DFT results

r²SCAN predicts that LaZn5 (P6/mmm) (r2SCAN structure) has a specific Sharvin conductance, (0001) plane of 0.479 ×10¹⁵ S/m², a specific Sharvin conductance, (101̄0) plane of 0.381 ×10¹⁵ S/m², a specific Sharvin conductance, (112̄0) plane of 0.390 ×10¹⁵ S/m² and a specific Sharvin conductance, (101̄1) plane of 0.474 ×10¹⁵ S/m².
scalar-relativistic r2SCAN predicts that an isolated pair of neutral Se and Ru atoms (lowest electronic state found, spin-unrestricted) has a N↑ − N↓ at 0.8 Å separation of 2, a N↑ − N↓ at 0.9 Å separation of 2, a N↑ − N↓ at 1 Å separation of 2, a N↑ − N↓ at 1.1 Å separation of 2, a N↑ − N↓ at 1.2 Å separation of 2 and a N↑ − N↓ at 1.3 Å separation of 0.00.
HSE06 predicts that boron at an interstitial site in m-HfO₂ (charge -2, spin 1/2, about C1 symmetry, nucleus: O with 4 Hf at 2.12 to 2.27 Å, 2.64 Å from the atom with the most spin) (remark: this charge is never the stable one) has a p-orbital spin population in the atom's PAW sphere of 0.041 electrons.
ωB97X-D3(BJ) predicts that gaseous ZrOBr⁻ (singlet, anion of: bromooxozirconium) has a Hirshfeld atomic charge of Zr of -0.09 e, a Hirshfeld atomic charge of O of -0.54 e and a Hirshfeld atomic charge of Br of -0.37 e.
r2SCAN ΔSCF on HSE06 geometries gives a Si atom (bonded to 1 H at 1.49 Å and 3 Si at 2.28 to 2.33 Å; bonded to the added H; 1.0 Å into the Si0.75Ge0.25 from the interface) at interstitial H (charge -1; at the interface) in a stack of SiO₂/strained-Si₀.₇₅Ge₀.₂₅(110) (in-plane lattice constant of Si) (remark: atoms' shifts narrowly missed their lab check; one small model of the interface; the frozen core made Si's shifts 12% too large in test molecules) a Si 2p core-level shift relative to the mean binding energy inside defect-free Si₀.₇₅Ge₀.₂₅ of -0.80 eV.
r2SCAN with a full core hole gives an O atom (of a hydroxyl; neighbours Zn at 2.04 Å (which has 5 O), Zn at 2.10 Å (4 O), In at 2.32 Å (6 O); H at 0.970 Å; 0.97 Å from the defect) at interstitial H (charge +1; as a hydroxyl; nearest metals Zn at 2.4 Å, Zn at 2.4 Å, Zn at 2.4 Å, In at 2.5 Å and In at 2.7 Å) in a-InZnO (In:Zn = 1:3) (1 eV broadening, energy scale calibrated to ZnO's measured peak) (remark: not checked against measurements; a learned potential made the glass) an O K-edge XAS cross section at the maximum of the sole peak of 1.39 Mb.
RPBE on r2SCAN geometries gives solute Cu atoms in NiAl (Pm3̄m, No. 221) (rich limits set by the pure elements or spontaneous vacancies, ignoring other compounds) (remark: the same calculation in r2SCAN missed its lab check) an activation energy for Al-vacancy-mediated diffusion at equilibrium under Ni-rich conditions, referenced to the most stable site of 2.79 eV and an activation energy for Al-vacancy-mediated diffusion at equilibrium under Al-rich conditions, referenced to the most stable site of 4.99 eV.
PBEsol gives interstitial C at the Σ3 (111)[1-10] symmetric tilt grain boundary in fluorite NiSi2 (one solute atom per 0.88 nm²) (remark: not checked against measurements) a segregation energy of the most favorable segregation site, with respect to an interstitial site in bulk NiSi₂ (negative for binding) of -1.17 eV.
rev-vdW-DF2//r2SCAN+rVV10 gives the reaction Mo(NtBu)2(NMe2)2 → Mo(NtBu)2(NMe2)* + NMe2* (Mo(NtBu)2(NMe2)2 = bis(tert-butylimido)bis(dimethylamido)molybdenum) on clean Cu(111) surface (1.48 nm² cell) (remark: r2SCAN+rVV10 missed its lab check on barriers) an activation energy from the adsorbed state of 0.79 eV and an E_TS relative to the separated reactants of -0.44 eV.
rev-vdW-DF2 predicts that Ru(Me-amd)2(CO)2 adsorbed on Al-terminated RuAl(100) (Me-amd: N,N'-dimethylacetamidinate) has a longest C-C bond length in the adsorbate of 1.51 Å, a longest Ru–C bond in the adsorbed species of 1.99 Å and a longest C–O bond in the adsorbed species of 1.28 Å.
r2SCAN+rVV10 predicts that the reaction CoCp(CO)2 → C7H4CoO2* + H* (by C-H scission; CoCp(CO)2 = dicarbonyl(cyclopentadienyl)cobalt) on clean W(110) surface (1.13 nm² cell) (remark: not checked against measurements) has a ΔE_rxn (separated reactants → adsorbed products) of -5.31 eV.
rev-vdW-DF2 gives Rh(CH2CHCCH2)Cp adsorbed on Rh(211) (remark: this method missed its lab check) a ΔE_f (vs. Rh(s), CH₄(g), H₂(g)) of 6.85 eV.
r2SCAN+rVV10 + transition-state theory with a kT/h prefactor gives a Ge dangling bond (back-bonds to two Ge and one Si) near the interface of SiO₂ on strain-relaxed Si₀.₂₅Ge₀.₇₅(001) (0.5 Å into the Si0.25Ge0.75 from interface 2, total charge 0, reaction: Ge• + H2O → Ge-OH + H) (remark: one path at one site in one model; the released atom ends up bonded, not free; not checked against measurements) a log10 of the ZPE-corrected forward rate constant in s⁻¹ at 125 °C of -2.2, a log10 of the ZPE-corrected forward rate constant in s⁻¹ at 400 °C of 4.2, a log10(k_reverse [s⁻¹]) at 125 °C, incl. ZPE of 3.7 and a log10(k_reverse [s⁻¹]) at 400 °C, incl. ZPE of 7.7.
harmonic transition-state theory on r2SCAN+rVV10//rev-vdW-DF2 predicts that *Al(C₂H₅)Cl₂ → *Al(C₂H₅)Cl + *Cl on the Al/Sc-terminated Al₃Sc(111) facet (remark: the same calculation in rev-vdW-DF2 missed its lab check on barriers) has a log10(k_1/s⁻¹), forward step, T = 200 °C of 11.8, a log10(k_1/s⁻¹), forward step, T = 300 °C of 12.0, a log10(k_1/s⁻¹), forward step, T = 400 °C of 12.1, a log10 k_b (s⁻¹ per site, unit coverages) at 300 °C of 9.9 and a log10 of the reactive sticking coefficient at 300 °C of 0.0.
optB88-vdW//rev-vdW-DF2 predicts that CH₃CH(CH₂)CH₃ group transfer from adsorbed Al(CH₃CH(CH₂)CH₃)(CH₃) to the Al-terminated Al₃Ti(110) surface leaving adsorbed Al(CH₃) (remark: this method puts whole depositions too far uphill) has a reaction energy with each species adsorbed separately of 0.03 eV.
r²SCAN predicts that an extra Ga atom in phosphosilicate glass with one P to eight Si (charge +1, mean over cells) (remark: the glass is a bond-switching model) has a Bader net charge q_B of Ga at the top of the migration barrier of 0.87 e, a total magnetisation at the diffusion saddle point of 0 μ_B, a shortest interatomic distance to Ga at the migration transition state of 2.38 Å and an elastic strain energy of the glass network at the migration transition state of 0.59 eV.
RPBE at r2SCAN's lattice gives a defect pair of hydrogen at an interstitial site and substitutional silicon on the gallium site in wurtzite GaN (charge 0, Cs symmetry) a H–Si bond length at the defect of 1.597 Å.
PBE0-D3(BJ) gives the gas-phase reaction GaH2Me → GaHMe + H (remark: not checked against measurements) a ΔH_diss(298 K) of the bond of 323.6 kJ mol⁻¹ and an entropy change of the reaction at 298 K and 1 bar of 126 J/(mol K).
PW6B95-D3(BJ)//ωB97X-D3(BJ) predicts that the post-reactive complex for TaBr₅ + AlCl₃ → TaBr₄Cl + AlBrCl₂ (ligand exchange, gas phase) (singlet) (remark: not checked against measurements) has a relative enthalpy ΔH at 298 K (isolated reactants taken as zero) of -103.0 kJ mol⁻¹.
r2SCAN + T-matrix and Boltzmann transport gives Sn on Si's site in β-Si3N4 (P63/m) (neutral, averaged over directions) (remark: this method missed its lab check; may not be converged in the phonon mesh; this method makes the pure crystal's conductivity far too high; a defect's relative effect may be much too large) a number density of defects degrading the 300 K lattice thermal conductivity by 10% of 2.1e+18 cm^-3 and a number density of defects degrading the 300 K lattice thermal conductivity by 50% of 3.7e+19 cm^-3.
r²SCAN gives the fcc Cu(111) / bcc Mo(110) junction (listed from the bottom up, matched at 11:9 surface cells, strained by up to 1%, each crystal's close-packed rows turned from the last one's by 5°) (remark: an idealized interface) a net charge per unit area of the bottom Cu from Bader analysis of -2.2 e/nm² and a Bader charge transfer per unit area, top Mo (positive when this Mo donates electrons) of 2.2 e/nm².
PBEsol gives wurtzite AlN with Be on 8.33% of the cation sites and Sn on 8.33% of the cation sites (stress-free, one quasi-random Al40Be4Sn4N48 cell) (remark: not checked against measurements) an a of 3.126 Å and a c of 5.000 Å.
B3LYP-D4/C-PCM gives the first intermediate in the aqueous cleavage of the Ge-Si bond of Ge(OSiH3)(SiH3)2-SiH3 (a cluster model of SiGe under its native oxide) by OH⁻ (3 further explicit waters, etchant at 1 mol/L, associative path; at this point: adduct) a length of the Ge–Si bond to the leaving group of 2.377 Å.
harmonic transition-state theory on optB88-vdW//rev-vdW-DF2 gives Ta(CH₃)₂NCl₂* dissociation into Ta(CH₃)₂Cl₂* and N* on the N-terminated ε-TaN(101̄1) surface (remark: the same calculation in rev-vdW-DF2 missed its lab check on barriers; a lower path, on which other bonds change too, may exist; the barrier may be too low, as DFT didn't follow the whole path) a log10(k_1/s⁻¹), forward step, T = 200 °C of -3.1, a log10(k_1/s⁻¹), forward step, T = 300 °C of -0.3, a log10(k_1/s⁻¹), forward step, T = 400 °C of 1.7 and a log10 k_b (s⁻¹ per site, unit coverages) at 300 °C of 3.9.
r2SCAN+rVV10 gives oxygen-deficient Mg-doped rutile TiO₂ (1 Ti-site Mg and 1 O vacancy in 16 f.u.) (lowest arrangement found, stress-free, space group Cm) (remark: not checked against measurements) a mean titanium–ligand distance of 1.943 Å, a minimum bond length around Ti of 1.746 Å, an effective coordination number of Ti of 5.7, a maximum deviation of titanium from its ideal crystallographic position of 0.35 Å, a mean magnesium–ligand distance of 1.993 Å and a minimum bond length around Mg of 1.954 Å.
r²SCAN gives an O vacancy holding one H (charge 0; as H on metal; the missing O was bonded to 2 In and 1 Ga; nearest metals Ga at 1.9 Å, In at 2.2 Å, In at 2.3 Å, In at 3.4 Å and In at 3.5 Å) in a-InGaO (In:Ga = 2:1) (remark: not checked against measurements; a learned potential made the glass; this form is never the stable one in HSE06) a standard deviation σ of the entire In, Ga and H hyperfine pattern in ESR of 552.2 mT, a standard deviation of the complete electron paramagnetic resonance line shape from hyperfine coupling to all indium, gallium and hydrogen nuclei but the single largest contributor of 14.5 mT and a spin PR (fraction of the ~180-atom supercell) of 0.026.
LAK on r2SCAN geometries predicts that an O atom (bonded to 3 In and 1 Zn at 1.93 to 2.59 Å) in a-InZnO (In:Zn = 5:1) (defect-free, quenched sample 1) (remark: such values missed their lab check; a learned potential made the glass) has a ¹⁷O quadrupole coupling constant (C_Q) of 3.25 MHz.
r2SCAN+rVV10 gives the etch step (*O)3SiF + HBr(g) → (*O)2SiBrF + *OH (HBr breaking the Si-O back bond) on α-cristobalite SiO2(101) with 4.9 single silanols per nm² (1.63 nm² cell) (remark: charges from the smooth valence density) a Bader charge of the reacting Si atom at the transition state of 3.17 e, a Bader charge of the reacting O atom at the transition state of -1.55 e, a Bader charge of the reacting Br atom at the transition state of -0.67 e and a Bader charge of the reacting H atom at the transition state of 0.67 e.
LDA gives polar orthorhombic (Pca21) Hf₀.₅Zr₀.₅O₂ with Y on 12.5% of the cation sites and Ta on 12.5% of the cation sites (stress-free, one quasi-random Hf12Zr12Y4Ta4O64 cell) (remark: not checked against measurements) a VRH bulk modulus of 220 GPa and a G_VRH of 109 GPa.
r2SCAN + Boltzmann transport with a constant mean free path gives MnP-type RhSi (r2SCAN structure, axes b < a < c) (remark: not checked against measurements) an orbital magnetoresistance with the field perpendicular to the current (three-axis average, field × mean free path = 100 T nm) of 2.6 %, an orbital magnetoresistance with the field perpendicular to the current (three-axis average, field × mean free path = 1000 T nm) of 70 %, a longitudinal orbital magnetoresistance Δρ/ρ at Bℓ = 100 T nm, averaged over three axes of 1.2 % and a longitudinal orbital magnetoresistance Δρ/ρ at Bℓ = 1000 T nm, averaged over three axes of 28 %.
LAK on r2SCAN geometries predicts that an In atom (bonded to 6 O at 2.12 to 2.26 Å) in a-InGaO (In:Ga = 1:5) (defect-free, quenched sample 2) (remark: such values missed their lab check, which had only other elements; a learned potential made the glass; the sign means little, as η is near 1) has a ¹¹⁵In quadrupolar coupling constant C_Q of 97 MHz.
detailed balance with unit sticking on rev-vdW-DF2 predicts that Al(dmap)I2 adsorbed on Al-terminated θ-CuAl2(001) (dmap: 1-dimethylamino-2-propoxide) (remark: this method missed its lab check on binding energies; some starts fell apart, so it may be short-lived) has a base-10 logarithm of the desorption rate constant in s⁻¹ at 200 °C of -3.8, a base-10 logarithm of the desorption rate constant in s⁻¹ at 300 °C of 0.0 and a base-10 logarithm of the desorption rate constant in s⁻¹ at 400 °C of 2.7.